Simulation summary

Compound, Space group, Case, Theory, Remark, Result
"OH/H-terminated Si(100)-(2×1) (one of each per dimer, all OH on the same side of the dimer row)", -, "N atom (bonded to 2 C and Ta; N-C 1.45 to 1.46 Å, N-Ta 1.98 Å) of intact adsorbed Ta(NMe2)5, adsorbate coverage of 0.85 per nm²", HSE06 ΔSCF on r2SCAN+rVV10 geometries, "not checked against measurements; the surface is metastable, as it has a lower form", "core-level N 1s binding-energy shift (relative to N bonded to 2 C and Ta in gaseous Ta(NMe2)5, a mean over 5 such atoms) -0.21 eV"
bare wurtzite ZnO(10-10), -, "N atom (in C4H10N; bonded to 2 C, and to 2 Zn of the surface) of the adsorbed product of the step SiH2(NEt2)2 → SiH2(NEt2)* + NEt2*, coverage 0.75 per nm²", r2SCAN ΔSCF on r2SCAN+rVV10 geometries, not checked against measurements; the product may have lower forms, core-level N 1s binding-energy shift (relative to N bonded to 2 C and Si in gaseous SiH2(NEt2)2) -0.41 eV; initial-state part of the N 1s shift (relative to N bonded to 2 C and Si in gaseous SiH2(NEt2)2) 1.37 eV; final-state (screening) part of the N 1s shift (relative to N bonded to 2 C and Si in gaseous SiH2(NEt2)2) -1.78 eV
AlN (aluminum nitride), -, "Sc_Al-Y_Al complex, charge 0, atom: N with 2 Al at 1.84 Å, 1 Sc at 2.04 Å and 1 Y at 2.16 Å, 2.0 Å from the defect", r2SCAN ΔSCF, such values missed their lab check, core-level N 1s binding-energy shift (relative to the perfect crystal) -0.75 eV; initial-state part of the N 1s shift (relative to the perfect crystal) -0.46 eV; final-state (screening) part of the N 1s shift (relative to the perfect crystal) -0.29 eV
bare Mo(110) surface, -, "N atom (bonded to 2 H and C, and to Mo of the surface) of intact adsorbed MeNH2, adsorbate coverage of 0.89 per nm²", PBEsol ΔSCF on r2SCAN+rVV10 geometries, not checked against measurements, "core-level N 1s binding-energy shift (relative to N bonded to 2 H and C in gaseous MeNH2, after adding the adsorbate-free surface's work function) -0.41 eV"
hydroxylated anatase TiO2(001) at a terminal OH coverage of 4.7 nm⁻², -, "N atom (bonded to 2 N, and to Ti of the surface) of intact adsorbed benzotriazole, adsorbate coverage of 0.78 per nm²", PBEsol ΔSCF on r2SCAN+rVV10 geometries, not checked against measurements; the real surface's full reconstruction is left out, core-level N 1s binding-energy shift (relative to N bonded to 2 N in gaseous benzotriazole) 0.21 eV
"hydroxylated monoclinic HfO2(-111) surface (2.3 terminal OH/nm², 2.3 bridging OH/nm²)", -, "N atom (in C9H17N2Zr; bonded to 2 C and Zr, and to Hf of the surface; one of 2 alike) of the adsorbed product of the step O-H* + ZrCp(NMe2)3 → O-Zr(C5H5)(NMe2)2* + HNMe2, adsorbate coverage of 0.76 per nm²", r2SCAN ΔSCF on r2SCAN+rVV10 geometries, not checked against measurements; the product may have lower forms, "core-level N 1s binding-energy shift (relative to N bonded to 2 C and Zr in gaseous ZrCp(NMe2)3, a mean over 3 such atoms) 0.23 eV; initial-state part of the N 1s shift (relative to N bonded to 2 C and Zr in gaseous ZrCp(NMe2)3, a mean over 3 such atoms) 1.26 eV; final-state (screening) part of the N 1s shift (relative to N bonded to 2 C and Zr in gaseous ZrCp(NMe2)3, a mean over 3 such atoms) -1.03 eV"
orthorhombic Hf0.5Zr0.5O2 between TiN(111) electrodes with 5.6 more O per nm², -, N atom (bonded to 5 Ti at 2.05 to 2.16 Å and 1 La at 2.42 Å; bonded to the added La; 1.1 Å into the electrode from the electrode's outer plane that the polarization points towards) at La on Ti's site (0.3 Å outside the electrode's outer plane that the polarization points towards) in a stack, r2SCAN ΔSCF, atoms' shifts narrowly missed their lab check; one small model of the interface; the oxide has a head-to-head domain wall, core-level N 1s binding-energy shift (relative to the same atom without the defect) -0.54 eV
a-InGaZnO4 with OH coverage of 6.9 nm⁻², -, "N atom (in C12H29N3Ta; bonded to C and Ta) of the adsorbed product of the step O-H* + Ta(NtBu)(NEt2)3 → O-Ta(NtBu)(NEt2)2* + HNEt2, adsorbate coverage of 0.86 per nm²", r2SCAN ΔSCF on r2SCAN+rVV10 geometries, "not checked against measurements; one small patch, and a learned potential made the glass; the surface is metastable, as it has a lower form; the product may have lower forms", core-level N 1s binding-energy shift (relative to N bonded to C and Ta in gaseous Ta(NtBu)(NEt2)3) -0.51 eV; initial-state part of the N 1s shift (relative to N bonded to C and Ta in gaseous Ta(NtBu)(NEt2)3) 0.26 eV; final-state (screening) part of the N 1s shift (relative to N bonded to C and Ta in gaseous Ta(NtBu)(NEt2)3) -0.77 eV
(001)Si/Si4O5N2 structure, -, N atom (bonded to 3 Si at 1.69 to 1.75 Å; 4.0 Å from the defect's centre; 0.4 Å into the amorphous Si4O5N2 from the interface) at a regular Si-Si bond with added 2 H (charge 0; 1.0 Å into the Si from the interface) in a stack, r2SCAN ΔSCF on HSE06 geometries, atoms' shifts narrowly missed their lab check; one small model of the interface; a bond of the stack has broken, core-level N 1s binding-energy shift (relative to the mean line inside the amorphous Si4O5N2 without the defect) -0.89 eV
GaN(0001) with an overlayer of Al2SiO5, -, N atom (bonded to 1 Ge at 1.92 Å and 3 Ga at 1.96 to 2.02 Å; bonded to the added Ge; 1.5 Å into the GaN from the interface at the Ga face (0001) of GaN) at a Ga dangling bond (backed by three N) with Ge in place of the Ga (charge +1; spin moment 1 μB; 0.9 Å into the GaN from the interface at the Ga face (0001) of GaN) in a stack, PBEsol ΔSCF on HSE06 geometries, atoms' shifts narrowly missed their lab check; one small model of the interface; the mean of any spin-split line, core-level N 1s binding-energy shift (relative to the mean line inside the GaN without the defect) 0.92 eV
surface-hydroxylated m-ZrO2(-111) (4.5 OH_br/nm²), -, "N atom (bonded to 2 C and Si) of intact adsorbed SiH3(NiPr2), adsorbate coverage of 0.75 per nm²", HSE06 ΔSCF on r2SCAN+rVV10 geometries, not checked against measurements; a bond of the surface opens, core-level N 1s binding-energy shift (relative to N bonded to 2 C and Si in gaseous SiH3(NiPr2)) -1.67 eV
(001)Si/Si2N2O structure, -, N atom (bonded to 2 Si at 1.66 to 1.69 Å with an angle of 138°; 3.5 Å from the defect's centre; 0.3 Å into the Si from the interface) at an N vacancy (charge -1; 3.2 Å into the amorphous Si2N2O from the interface) in a stack, PBEsol ΔSCF on HSE06 geometries, atoms' shifts narrowly missed their lab check; one small model of the interface; includes this model's interface dipole, core-level N 1s binding-energy shift (relative to the mean line inside the amorphous Si2N2O without the defect) -2.36 eV; initial-state part of the N 1s shift (relative to the mean line inside the amorphous Si2N2O without the defect) -1.17 eV; final-state (screening) part of the N 1s shift (relative to the mean line inside the amorphous Si2N2O without the defect) -1.19 eV
hexagonal boron nitride, -, "C_N-H_i complex, at the measured lattice, charge 0, atom: N with 3 B at 1.44 to 1.45 Å, 2.5 Å from the defect", r2SCAN ΔSCF, such values missed their lab check, core-level N 1s binding-energy shift (relative to the perfect crystal) -0.11 eV; initial-state part of the N 1s shift (relative to the perfect crystal) -0.11 eV; final-state (screening) part of the N 1s shift (relative to the perfect crystal) 0.00 eV
bare β-Si3N4(0001), -, "N atom (bonded to H and 2 Si, and to Si of the surface) of intact adsorbed SiMe3(NHSiMe3), coverage 0.67 per nm²", r2SCAN ΔSCF on r2SCAN+rVV10 geometries, "not checked against measurements; the surface is metastable, as it has a lower form; at best metastable, as a reacted form is lower", core-level N 1s binding-energy shift (relative to N bonded to H and 2 Si in gaseous SiMe3(NHSiMe3)) 2.08 eV; initial-state part of the N 1s shift (relative to N bonded to H and 2 Si in gaseous SiMe3(NHSiMe3)) 3.54 eV; final-state (screening) part of the N 1s shift (relative to N bonded to H and 2 Si in gaseous SiMe3(NHSiMe3)) -1.46 eV
GaN(1-100) with an overlayer of SiO2, -, N atom (bonded to 3 Ga at 1.85 Å; 0.0 Å from the defect's centre; 0.8 Å into the GaN from the interface) at an N dangling bond (backed by three Ga) (charge -1; 0.8 Å into the GaN from the interface) in a stack, PBEsol ΔSCF on HSE06 geometries, atoms' shifts narrowly missed their lab check; one small model of the interface, core-level N 1s binding-energy shift (relative to the mean line inside the GaN without the defect) -1.72 eV; initial-state part of the N 1s shift (relative to the mean line inside the GaN without the defect) -1.89 eV; final-state (screening) part of the N 1s shift (relative to the mean line inside the GaN without the defect) 0.17 eV
Al0.25Ga0.75N capped with Si3N4 on its polar surfaces, -, N atom (bonded to 2 Si at 1.72 to 1.77 Å and 1 Ga at 1.96 Å; 0.0 Å from the defect's centre; 1.3 Å into the amorphous Si3N4 from the interface at the metal face (0001) of Al0.25Ga0.75N) at an N dangling bond (backed by two Si and one Ga) (charge -1; 1.3 Å into the amorphous Si3N4 from the interface at the metal face (0001) of Al0.25Ga0.75N) in a stack, HSE06 ΔSCF, atoms' shifts narrowly missed their lab check; one small model of the interface, core-level N 1s binding-energy shift (relative to the same atom without the defect) -2.12 eV
GaN capped with Si3N4 on its polar surfaces, -, N atom (bonded to 3 Ga at 1.84 to 1.86 Å; 2.6 Å from the defect's centre; 0.9 Å into the GaN from the interface at the N face (000-1) of GaN) at interstitial H (charge -1; 1.0 Å into the amorphous Si3N4 from the interface at the N face (000-1) of GaN) in a stack, PBEsol ΔSCF on HSE06 geometries, atoms' shifts narrowly missed their lab check; one small model of the interface, core-level N 1s binding-energy shift (relative to the same atom without the defect) -0.34 eV; initial-state part of the N 1s shift (relative to the same atom without the defect) -0.35 eV; final-state (screening) part of the N 1s shift (relative to the same atom without the defect) 0.01 eV
bare Cu(100), -, "N atom (in NH2; bonded to 2 H, and to 2 Cu of the surface) of the adsorbed product of the step NH3 → NH2* + H* (NH3 dissociates at a bond to H), coverage 0.99 per nm²", RPBE ΔSCF on r2SCAN+rVV10 geometries, not checked against measurements; the product may have lower forms, "core-level N 1s binding-energy shift (relative to N bonded to 3 H in gaseous NH3, after adding the adsorbate-free surface's work function) -3.53 eV"
HfZrO4 (HZO), "Pc, no. 7", "N_O-Ti_Hf complex, polar orthorhombic phase, Hf and Zr in alternate (001) planes, charge +1, on the O site with 2 Hf at 2.04 to 2.14 Å and 1 Zr at 2.17 Å, atom: N with 1 O at 1.51 Å, 1 Ti at 2.09 Å, 1 Hf at 2.18 Å and 1 Zr at 2.32 Å, part of the defect", PBEsol ΔSCF on r2SCAN geometries, such values missed their lab check, core-level N 1s binding-energy shift (relative to N on O's site at charge -1) 2.61 eV
HfO2 (amorphous) contacted on both sides by TiN(001), -, N atom (bonded to 4 Ti at 1.98 to 2.09 Å; 2.2 Å from the defect's centre; in the electrode's outer plane) at a Ti vacancy (in the electrode's outer plane) in a stack, PBEsol ΔSCF on r2SCAN geometries, "atoms' shifts narrowly missed their lab check; one small model of the interface; the stack has a lower, rebuilt form", core-level N 1s binding-energy shift (relative to the same atom without the defect) -0.68 eV; initial-state part of the N 1s shift (relative to the same atom without the defect) -0.63 eV; final-state (screening) part of the N 1s shift (relative to the same atom without the defect) -0.05 eV
bare TiN(100), -, "N atom (in C3H8N; bonded to 2 C, and to Ti of the surface) of the adsorbed product of the step Zr(NEtMe)4 → Zr(NEtMe)3* + NEtMe*, coverage 0.86 per nm²", r2SCAN ΔSCF on r2SCAN+rVV10 geometries, not checked against measurements; the product may have lower forms; the hole is probably overscreened in this small cell, "core-level N 1s binding-energy shift (relative to N bonded to 2 C and Zr in gaseous Zr(NEtMe)4, after adding the adsorbate-free surface's work function) -2.02 eV; final-state (screening) part of the N 1s shift (relative to N bonded to 2 C and Zr in gaseous Zr(NEtMe)4, after adding the adsorbate-free surface's work function) -1.93 eV"
bare W(110), -, "N atom (in NH2; bonded to 2 H, and to 2 W of the surface) of the adsorbed product of the step NH3 → NH2* + H* (NH3 dissociates at a bond to H), coverage 0.88 per nm²", RPBE ΔSCF on r2SCAN+rVV10 geometries, not checked against measurements; the product may have lower forms, "core-level N 1s binding-energy shift (relative to N bonded to 3 H in gaseous NH3, after adding the adsorbate-free surface's work function) -2.56 eV"
bare Co(0001) surface, -, "N atom (bonded to 2 H and C, and to Co of the surface) of intact adsorbed BuNH2, adsorbate coverage of 1.19 per nm²", PBEsol ΔSCF on r2SCAN+rVV10 geometries, not checked against measurements, "core-level N 1s binding-energy shift (relative to N bonded to 2 H and C in gaseous BuNH2, after adding the adsorbate-free surface's work function) -0.02 eV"
bare Ru(0001) surface, -, "N atom (in C2H6N; bonded to 2 C, and to 2 Ru of the surface) of the adsorbed product of the step SiMe3(NMe2) → SiMe3* + NMe2*, adsorbate coverage of 0.99 per nm²", RPBE ΔSCF on r2SCAN+rVV10 geometries, not checked against measurements; the product may have lower forms, "core-level N 1s binding-energy shift (relative to N bonded to 2 C and Si in gaseous SiMe3(NMe2), after adding the adsorbate-free surface's work function) -0.32 eV"